Simulation summary

At the PBEsol level, a germanium substitutional on gallium in GaFeMnMo (F-43m, cubic) (substituted fraction x = 1/8) shows a mean density of states in a window of roughly ±0.4 eV centred on E_F of 0.569 states/eV per atom.
According to LDA, ZrFeBr6 (C2/m, monoclinic) has a calculated largest E_g near the Fermi energy of 0.791 eV and a calculated occupied-unoccupied gap of 0.447 eV.
At the HSE06 level, the (100) surface of MoPt4 (I4/m) (12.4 Å film) (remark: doubtful: it includes the strain energy of another functional's geometry) shows a surface energy σ of 2.63 J/m².
At the r2SCAN level, Ti2C (Fd-3m) shows a unit cell dimension a of 8.620 Å. Measurements on it find a = 8.6 Å (ordered carbon vacancies, 33 at.% C).